Computed values

We ran harmonic transition-state theory on rev-vdW-DF2 on the reaction SiH2N(C(CH3)(NCH(CH3)2))(CH(CH3)2)* → SiHN(C(CH3)(NCH(CH3)2))(CH(CH3)2)* + H* on Ni/Si-terminated NiSi(010) (axes b < a < c) (remark: this method missed its lab check on barriers) and found that its log10 of the rate constant of the forward reaction in s⁻¹ at 200 °C is 9.3, its log10 of the rate constant of the forward reaction in s⁻¹ at 300 °C is 10.0, its log10 of the rate constant of the forward reaction in s⁻¹ at 400 °C is 10.5 and its 300 °C reverse rate constant per site at unit coverages, log10(k/s⁻¹) is 9.3.

When wurtzite AlN with Si on 4.17% of the cation sites and C on 4.17% of the anion sites (stress-free, one quasi-random Al46Si2C2N46 cell) is calculated with r2SCAN+rVV10 (remark: the same calculation in HSE06 missed its lab check), the computed bandgap (counting any defect levels) is 4.39 eV.

When aqueous-phase HF2⁻ attack cleaving the Hf–N linkage of the Hf(OH)3-NHHf(OH)3 cluster representing an oxidized hafnium nitride surface (3 additional explicit waters, etchant concentration 1 mol/L, via initial coordination of the entering group to the metal) is calculated with LC-ωPBE-D3(BJ)/SMD//B3LYP-D4 (remark: this method missed its lab check; the change with temperature is unreliable; the metal has fewer neighbors than in many solids, so may react far more easily than its film; the metal may hold too few waters; ωB97M-V's barriers on metals are below measured ones; forms with a further bridge, which can be much lower, were left out), the log10 of the Eyring rate constant per bond (s⁻¹) at 80 °C and 1 M etchant is -1.7.

When an O atom (bonded to 2 Ga and 2 Zn; 2.81 Å from the defect) at interstitial H (charge -1; as H on metal; nearest metals Ga at 1.6 Å, Zn at 1.9 Å, Zn at 2.6 Å, Ga at 2.7 Å and Ga at 3.1 Å) in amorphous In-Ga-Zn oxide (In:Ga:Zn = 1:3:6) is calculated with HSE06 on r2SCAN geometries (remark: such values missed their lab check; a learned potential made the glass; usually not the lowest form at this charge), the NQCC C_Q for ¹⁷O is 1.45 MHz.

When adsorbed CH on the (111) surface of platinum (supercell area of 1.29 nm²) is calculated with r2SCAN+rVV10//rev-vdW-DF2 (remark: lies above a mixture of thinner and denser layers in rev-vdW-DF2), the ΔEf per adsorbate at 13.2 nm^-2 vs. CH4(g) and H2(g), mean is 1.52 eV.

We ran DD-r2SCAN on Cu on Zn's site next to interstitial H in wurtzite ZnO (space group P63mc) (in its lowest form at each charge) (remark: not checked against measurements) and found that its defect relaxation volume for q = 0 is 6.2 Å^3, its rate of change of formation energy with (001) in-plane biaxial tensile strain at charge 0 is -108 meV/%, its strain derivative of the defect formation energy for uniaxial stress along [100] (tensile strain positive), charge state 0, minimum over defect orientations is -33 meV/% and its strain sensitivity of the defect formation energy under [100] uniaxial tensile stress, signed maximum over orientations (q = 0) is -23 meV/%.

We ran rev-vdW-DF2 with HSE06 band edges on a fluorine interstitial defect (F_{i}) in molybdenite (MoS2) (space group P6_3/mmc, No. 194) (atoms exchanged with reservoirs of the pure elements) (remark: a lower state may be missing; not checked against measurements) and found that its energy of defect formation with the Fermi level at the gap centre is -1.01 eV and its stable charge state q at midgap EF is -1 e.

When the reaction Ir(C2H4)2(Cp)* + O* → Ir(cyclo[CCHCHCHCH])(C2H4)2* + OH* on Ir(111) is calculated with optB88-vdW//rev-vdW-DF2 (remark: the same calculation in rev-vdW-DF2 missed its lab check; a lower path, on which other bonds change too, may exist), the Ea relative to separately adsorbed reactants is 0.65 eV.

We ran r2SCAN+rVV10 on the short-circuited NiSi2(001)/wz-AlN(0001)/NiSi2(001) heterostructure with each electrode terminated by its Ni plane (8 cation planes thick, fluorite-type NiSi2 strained to fit the film, abrupt single-domain model, planes counted from the interface that the polarization points away from) (remark: not checked against measurements; an electrode reconstructed) and found that its mean Bader charge per cation in cation plane 7 is 2.39 e and its mean Bader charge per cation in cation plane 8 is 2.29 e.

We ran RPBE + defect scattering theory on an indium substitutional (In_{Mo}) in Mo (space group Im-3m, No. 229) and found that its specific residual resistivity (dilute limit) is 6.19 μΩ cm per at.%.

We ran r2SCAN with semicore states on a Zn atom (bonded to 4 O at 1.93 to 2.11 Å) in amorphous 4:1:1 indium-gallium-zinc oxide (defect-free, melt-quenched sample 4) (remark: such values missed their lab check; a learned potential made the glass) and found that its ⁶⁷Zn quadrupolar coupling constant C_Q is -21.0 MHz.

When Ge replacing one Ni atom at a depth of 3.8 Å in Ni-terminated δ-Ni2Si(100) (lattice constants ordered b < a < c, germanium displaced from the site upon relaxation) is calculated with r2SCAN+rVV10 on rescaled rev-vdW-DF2 geometries (remark: the same calculation in rev-vdW-DF2 missed its lab check on pure metals; the clean slab may be magnetic; a host atom moved far off its site), the substitution energy of Ge for Ni relative to solid Ge and ferromagnetic bulk Ni is 1.49 eV.